Simulation summary

Within PBE, the neutral V_Mg defect in cubic La4Mg3Zn (Im-3m) (32-atom cell, chemical potentials of the pure elements) is found to have a formation energy of 0.99 eV.
The neutral V_In defect in trigonal InAlAsSb (P3m1) (36-atom cell, chemical potentials of the pure elements) was studied in PBE (remark: doubtful: it includes the strain energy of another functional's geometry), where its formation energy equals 2.55 eV.
Within PBE+D3(BJ), the neutral V_O defect (next to 2 Ge and 1 Sn) in tetragonal SnGeO4 (I41md) (36-atom cell, chemical potentials of the pure elements) (remark: doubtful: it includes the strain energy of another functional's geometry) is found to have a formation energy of 3.66 eV.
Within PBEsol, the neutral N_C defect (site 1 of 2) in rhombohedral Hf4C3N (R-3m) (32-atom cell, chemical potentials of the pure elements) is found to have a formation energy of -2.02 eV.
Within PBE, a neutral Pd-on-Ni antisite (next to 4 Ni and 8 Pd) in Pd2Ni3 (I4/mmm) (25-atom cell, Pd-rich) is found to have a formation energy of 0.12 eV.
A neutral Si vacancy (site 1 of 2) in Na2Si2Se5 (Cmcm) (36-atom cell, from the pure elements) was studied in PW91 (remark: doubtful: it includes the strain energy of another functional's geometry), where its formation energy equals 2.80 eV.
Within SevenNet-0 (machine-learned potential), the neutral V_Ge defect (site 2 of 2) in alpha-germanium nitride (28-site supercell, μ_N at the N-rich limit) is found to have a formation energy of 8.32 eV.
Within PBEsol, a neutral Sr-on-Te antisite (9-fold site) in SrHfSb2Te2 (Pmm2) (under -0.75% of biaxial strain in the (100) plane (on the ordered crystal's own axes), 24-atom cell, from the pure elements) is found to have a formation energy of 1.64 eV.
Within PET-OMat-S (machine-learned potential), the neutral Cl_Br defect in tetragonal Na2BrCl (P4/mmm) (32-atom cell, chemical potentials of the pure elements) is found to have a formation energy of -0.56 eV.
Within PBE+D3(BJ), the neutral V_Te defect (site 2 of 6) in monoclinic Bi5SbTe9 (Cm) (30-atom cell, chemical potentials of the pure elements) is found to have a formation energy of 1.96 eV.
A neutral Zr-on-W antisite in ZrWSi (P31m) (27-atom cell, from the pure elements) was studied in vdW-DF (remark: doubtful: it includes the strain energy of another functional's geometry), where its formation energy equals 0.04 eV.
Within PBEsol, the neutral H_i defect in hexagonal BaTiSi3O9 (P-6c2) (28-atom cell, chemical potentials of the pure elements) is found to have a formation energy of 1.40 eV.
A neutral O vacancy (2-fold site) in Y2Hf2O7 (C2/m) (33-atom cell, from the pure elements) was studied in PBEsol (remark: doubtful), where its formation energy equals 6.42 eV.
Within SevenNet-l3i5+D3(BJ) (machine-learned potential), a neutral N vacancy (site 5 of 6) in InAl2N3 (Cm) (36-atom cell, from the pure elements) is found to have a formation energy of 4.59 eV.
The neutral H_i defect in cubic lanthanum hexaboride (LaB6) (Pm-3m) (28-site supercell, μ_La at the La-rich limit) was studied in SevenNet-l3i5 (machine-learned potential), where its formation energy equals 1.96 eV.
Within PET-OMat-S (machine-learned potential), the neutral V_In defect in tetragonal Ba4In2S5Te2 (P4/mbm) (26-atom cell, chemical potentials of the pure elements) is found to have a formation energy of 4.24 eV.